Simulation summary

| compound | space group | functional | net magnetic moment μ [μ_B/atom] |
|---|---|---|---|
| ZnLuPO | R3̄m | r²SCAN | 0.0 |